{"compound": "the aqueous cleavage of the Ge-Ge bond of Ge(OH)-Ge at a corner of a ten-atom cage cut from germanium and capped with H, as on a (111) face (a cluster model of germanium) by F⁻", "system": "3 further explicit waters, etchant at 1 mol/L, direct path with no adduct", "method": "PBE0-D3(BJ)/SMD//B3LYP-D4", "remark": "this method missed its lab check; ωB97M-V's barriers for Ge and SiGe are far above those from measured etch rates", "Gibbs energy barrier at 25 °C (largest rise from the reactants or any minimum reached first) [kJ/mol]": 140.4, "log10 of the Eyring rate per bond in s⁻¹ (25 °C, 1 mol/L of etchant)": -11.8}
{"compound": "aqueous oxidation of the Si-H bond of Si(CH3)3-H (a cluster model of hydrogen-rich SiC or SiCO) by HO2⁻", "system": "3 further explicit waters, etchant at 1 mol/L, a second alternative to the lowest path found, multistep oxidation", "method": "DLPNO-CCSD(T)/CBS//B3LYP-D4 plus ωB97M-V/SMD solvation", "remark": "this method missed its lab check", "Gibbs energy barrier at 25 °C (largest rise from the reactants or any minimum reached first) [kJ/mol]": 102.0}
{"compound": "the aqueous cleavage of the Sc-O bond of Sc(OH)2(H2O)-OSi(OH)3 (a cluster model of a silicate of Sc) by HF", "system": "3 further explicit waters, etchant at 1 mol/L, an alternative to the lowest path found, a path on which the metal first binds the new group", "method": "LC-ωPBE-D3(BJ)/SMD//B3LYP-D4", "remark": "this method missed its lab check; the metal has fewer neighbors than in many solids, so may react far more easily than its film; the metal may hold too few waters; ωB97M-V's barriers on metals are below measured ones; forms with a further bridge, which can be much lower, were left out", "Gibbs energy barrier at 25 °C (largest rise from the reactants or any minimum reached first) [kJ/mol]": 49.5}
{"compound": "aqueous Si-N acid hydrolysis of Si(OH)3-NHSiH3 (SiN cluster model) with H3O⁺", "system": "no additional explicit waters, 1 M etchant, associative pathway", "method": "LC-ωPBE-D3(BJ)/SMD//B3LYP-D4", "remark": "this method missed its lab check; with so few waters the barrier may be far off; ωB97M-V's Si-N barriers are far below those from measured etch rates", "Gibbs energy barrier at 25 °C (largest rise from the reactants or any minimum reached first) [kJ/mol]": 59.1, "log10 of the Eyring rate per bond in s⁻¹ (25 °C, 1 mol/L of etchant)": 2.4}
{"compound": "wet chemical oxidation of the Si-Ge bond in SiGe (cluster model Si(GeH3)(OH)F-GeH3) by HO2⁻ in water", "system": "extra explicit H2O: 3, etchant: 1 mol/L, path: alternative to lowest found, mechanism: multistep oxidation", "method": "PBE0-D3(BJ)/SMD//B3LYP-D4", "remark": "this method missed its lab check; rough, as a constrained structure stands in for a saddle; ωB97M-V's barriers for Ge and SiGe are far above those from measured etch rates", "Gibbs energy barrier at 25 °C (largest rise from the reactants or any minimum reached first) [kJ/mol]": 45.3}
{"compound": "the aqueous oxidation of the Ge-H bond of GeH(GeH3)(OH)-H (a cluster model of germanium) by H2O2", "system": "3 further explicit waters, etchant at 1 mol/L, multistep oxidation", "method": "ωB97M-V/SMD//B3LYP-D4", "remark": "this method missed its lab check; ωB97M-V's barriers for Ge and SiGe are far above those from measured etch rates", "Gibbs energy barrier at 25 °C (largest rise from the reactants or any minimum reached first) [kJ/mol]": 154.9, "log10 of the Eyring rate per bond in s⁻¹ (25 °C, 1 mol/L of etchant)": -14.3, "log10 of the second-order Eyring rate constant per bond in L mol⁻¹ s⁻¹ (25 °C, dilute limit)": -14.3}
{"compound": "aqueous-phase scission of the germanium–silicon bond in GeH2(SiH3)-SiH3 (a molecular model for SiGe) by the HF2⁻ ion", "system": "2 extra explicit H2O, [etchant] = 1 M, direct route, no adduct", "method": "DLPNO-CCSD(T)/CBS//B3LYP-D4 plus ωB97M-V/SMD solvation", "remark": "this method missed its lab check; ωB97M-V's barriers for Ge and SiGe are far above those from measured etch rates", "Gibbs energy barrier at 25 °C (largest rise from the reactants or any minimum reached first) [kJ/mol]": 173.6, "log10 of the Eyring rate per bond in s⁻¹ (25 °C, 1 mol/L of etchant)": -17.6}
{"compound": "H2O2-induced oxidation in water of the Ga–As linkage in a Ga(OH)2(H2O)–AsH2 cluster representing GaAs", "system": "1 M etchant, +6 explicit H2O, multi-step oxidation", "method": "ωB97M-V/SMD//B3LYP-D4", "remark": "this method missed its lab check; probably too high, as this functional overestimates saddles with a long O-O bond; the metal has fewer neighbors than in many solids, so may react far more easily than its film; the metal may hold too few waters; ωB97M-V's barriers on metals are below measured ones", "Gibbs energy barrier at 25 °C (largest rise from the reactants or any minimum reached first) [kJ/mol]": 116.8, "log10 of the Eyring rate per bond in s⁻¹ (25 °C, 1 mol/L of etchant)": -7.7}
{"compound": "wet-etch step in which aqueous F⁻ with NH4⁺ cleaves the Si-Si bond of SiH2F-SiH3 (cluster model of Si)", "system": "extra explicit H2O: 3, etchant: 1 mol/L, preassociated, mechanism: associative, path: alternative to lowest found", "method": "LC-ωPBE-D3(BJ)/SMD//B3LYP-D4", "remark": "this method missed its lab check; rough, as a constrained structure stands in for a saddle", "Gibbs energy barrier at 25 °C (largest rise from the reactants or any minimum reached first) [kJ/mol]": 82.0}
{"compound": "GeH(SiH3)2–OH + H2O (aqueous Ge–O cleavage, SiGe cluster model)", "system": "in neat water with 3 additional explicit waters, associative route", "method": "ωB97M-V/SMD//B3LYP-D4", "remark": "this method missed its lab check", "Gibbs energy barrier at 25 °C (largest rise from the reactants or any minimum reached first) [kJ/mol]": 103.4, "log10 of the Eyring rate per bond in s⁻¹ (25 °C, in pure water)": -5.3}
{"compound": "aqueous cleavage of the Ga-O bond of Ga(OH)2(H2O)-OZn(OH)(H2O)2 (a cluster model of an oxide of In, Ga, Zn or Sn, such as IGZO or ITO) by oxalic acid", "system": "3 additional explicit H₂O, etchant at 1 mol L⁻¹, path starting with binding of the new group at the metal center", "method": "ωB97M-V/SMD//B3LYP-D4", "remark": "this method missed its lab check; the metal has fewer neighbors than in many solids, so may react far more easily than its film; the metal may hold too few waters; ωB97M-V's barriers on metals are below measured ones; forms with a further bridge, which can be much lower, were left out", "Gibbs energy barrier at 25 °C (largest rise from the reactants or any minimum reached first) [kJ/mol]": 53.7, "log10 of the Eyring rate per bond in s⁻¹ (25 °C, 1 mol/L of etchant)": 3.4}
{"compound": "aqueous reaction in which H2O2 combined with NH3 oxidizes the silicon–silicon bond of SiF3-SiH3 (a molecular model of silicon)", "system": "3 additional explicit water molecules, 1 M preassociated etchant, stepwise oxidation", "method": "DLPNO-CCSD(T)/CBS//B3LYP-D4 plus ωB97M-V/SMD solvation", "remark": "this method missed its lab check; a deeper minimum may come first, from which it would be higher", "Gibbs energy barrier at 25 °C (largest rise from the reactants or any minimum reached first) [kJ/mol]": 40.9, "log10 of the Eyring rate per bond in s⁻¹ (25 °C, 1 mol/L of preassociated etchant)": 5.6}
{"compound": "the aqueous cleavage of the Ge-O bond of Ge(OGeH3)(OH)2-OGeH3 (a cluster model of GeO2) by HF with H3O⁺", "system": "3 further explicit waters, etchant at 1 mol/L, its parts already together, an alternative to the lowest path found, associative path", "method": "ωB97M-V/SMD//B3LYP-D4", "remark": "this method missed its lab check", "Gibbs energy barrier at 25 °C (largest rise from the reactants or any minimum reached first) [kJ/mol]": 33.9}
{"compound": "aqueous-phase scission of the silicon–germanium bond in SiH2(GeH3)-GeH3 (a molecular model for SiGe) by the HF2⁻ ion", "system": "microsolvated by 6 extra waters, 1 mol/L etchant, associative route", "method": "LC-ωPBE-D3(BJ)/SMD//B3LYP-D4", "remark": "this method missed its lab check; rough, as its top isn't a saddle; ωB97M-V's barriers for Ge and SiGe are far above those from measured etch rates", "Gibbs energy barrier at 25 °C (largest rise from the reactants or any minimum reached first) [kJ/mol]": 106.0, "log10 of the Eyring rate per bond in s⁻¹ (25 °C, 1 mol/L of etchant)": -5.8}
{"compound": "water attack on the B-N bond of the boron nitride model cluster B(NH2)2-NHB(NH2)2, facilitated by H3PO4, in aqueous solution", "system": "microsolvated by 3 extra waters, 1 mol/L etchant, associative route", "method": "ωB97M-V/C-PCM//B3LYP-D4", "remark": "this method missed its lab check; probably overstates the barrier, as another protonated group would leave first", "Gibbs energy barrier at 25 °C (largest rise from the reactants or any minimum reached first) [kJ/mol]": 62.2, "log10 of the Eyring rate per bond in s⁻¹ (25 °C, 1 mol/L of etchant)": 1.9}
{"compound": "Ge-H cleavage, Ge(GeH3)3-H cluster for Ge, OH⁻ with N(CH3)4⁺, aqueous", "system": "1 M pre-complexed etchant, +3 explicit H2O, direct reaction, no adduct formed", "method": "ωB97M-V/C-PCM//B3LYP-D4", "remark": "this method missed its lab check; ωB97M-V's barriers for Ge and SiGe are far above those from measured etch rates", "Gibbs energy barrier at 25 °C (largest rise from the reactants or any minimum reached first) [kJ/mol]": 120.5, "log10 of the Eyring rate per bond in s⁻¹ (25 °C, 1 mol/L of preassociated etchant)": -8.3}
{"compound": "the aqueous cleavage of the Si-C bond of Si(OH)3-CH3 (a cluster model of a low-k organosilicate) by acid hydrolysis with H3O⁺", "system": "no further explicit waters, etchant at 1 mol/L, direct path with no adduct", "method": "r2SCAN-D4/SMD//B3LYP-D4", "remark": "this method missed its lab check; a structure keeps a stray imaginary mode; with so few waters the barrier may be far off", "Gibbs energy barrier at 25 °C (largest rise from the reactants or any minimum reached first) [kJ/mol]": 118.5, "log10 of the Eyring rate per bond in s⁻¹ (25 °C, 1 mol/L of etchant)": -8.0}
{"compound": "aqueous-phase Ge–O bond scission in the cluster model Ge(GeH3)2(OH)–OGeH3 of native GeOx, etchant HF", "system": "microsolvated by 3 extra waters, 1 mol/L etchant, associative route", "method": "ωB97M-V/SMD//B3LYP-D4", "remark": "this method missed its lab check", "Gibbs energy barrier at 25 °C (largest rise from the reactants or any minimum reached first) [kJ/mol]": 50.2, "log10 of the Eyring rate per bond in s⁻¹ (25 °C, 1 mol/L of etchant)": 4.0, "log10 of the second-order Eyring rate constant per bond in L mol⁻¹ s⁻¹ (25 °C, dilute limit)": 4.0}
{"compound": "HF2⁻-induced Si–Si cleavage of SiH2(SiH3)-SiH3 in water (cluster model for Si)", "system": "explicit solvation by 6 further H2O, 1 mol dm⁻³ etchant, direct mechanism involving no adduct, as an alternative to the lowest route found", "method": "ωB97M-V/C-PCM//B3LYP-D4", "remark": "this method missed its lab check; rough, as a constrained structure stands in for a saddle", "Gibbs energy barrier at 25 °C (largest rise from the reactants or any minimum reached first) [kJ/mol]": 112.4}
{"compound": "aqueous cleavage of the Si-O bond of SiF3-OSO2OH (a cluster model of SiO2 in sulfuric acid) by F⁻", "system": "3 additional H2O treated explicitly, etchant at 1 mol dm⁻³, associative route as a second alternative to the lowest found", "method": "r2SCAN-D4/SMD//B3LYP-D4", "remark": "this method missed its lab check", "Gibbs energy barrier at 25 °C (largest rise from the reactants or any minimum reached first) [kJ/mol]": 20.5}
{"compound": "Ti silicate Ti-O scission by H2O2(aq) (cluster model TiF3-OSi(OH)3, no O-O scission)", "system": "3 additional explicit H₂O, etchant at 1 mol L⁻¹, path starting with binding of the new group at the metal center", "method": "r2SCAN-D4/SMD//B3LYP-D4", "remark": "this method missed its lab check; the metal has fewer neighbors than in many solids, so may react far more easily than its film; the metal may hold too few waters; ωB97M-V's barriers on metals are below measured ones; forms with a further bridge, which can be much lower, were left out", "Gibbs energy barrier at 25 °C (largest rise from the reactants or any minimum reached first) [kJ/mol]": 28.1, "log10 of the Eyring rate per bond in s⁻¹ (25 °C, 1 mol/L of etchant)": 7.9}
{"compound": "aqueous-phase rupture of the Si–Ge linkage in SiH(GeH3)2-GeH3, a cluster mimicking SiGe, by HF2⁻ in the presence of NH4⁺", "system": "extra explicit H2O: 3, etchant: 1 mol/L, preassociated, mechanism: associative, path: alternative to lowest found", "method": "LC-ωPBE-D3(BJ)/SMD//B3LYP-D4", "remark": "this method missed its lab check; ωB97M-V's barriers for Ge and SiGe are far above those from measured etch rates", "Gibbs energy barrier at 25 °C (largest rise from the reactants or any minimum reached first) [kJ/mol]": 115.2}
{"compound": "wet-etch step in which aqueous OH⁻ cleaves the Si-Si bond of the Si(OSiH3)(SiH3)2-SiH3 cluster representing the silicon underlying the native oxide", "system": "microsolvated by 3 extra waters, 1 mol/L etchant, associative route", "method": "r2SCAN-D4/SMD//B3LYP-D4", "remark": "this method missed its lab check", "Gibbs energy barrier at 25 °C (largest rise from the reactants or any minimum reached first) [kJ/mol]": 29.4, "log10 of the Eyring rate per bond in s⁻¹ (25 °C, 1 mol/L of etchant)": 7.6}
{"compound": "oxidation of the Si–Si bond in the silicon cluster model SiHF2-SiH3 by ClO⁻ in aqueous solution", "system": "1 M etchant, +3 explicit H2O, multi-step oxidation", "method": "PBE0-D3(BJ)/SMD//B3LYP-D4", "remark": "this method missed its lab check; another path, with a much lower barrier, may be taken instead; a deeper minimum may come first, from which it would be higher; rough, as its top isn't a saddle; only the oxidant's O transfer was searched, and its Cl transfer may be much faster", "Gibbs energy barrier at 25 °C (largest rise from the reactants or any minimum reached first) [kJ/mol]": 38.6, "log10 of the Eyring rate per bond in s⁻¹ (25 °C, 1 mol/L of etchant)": 6.0}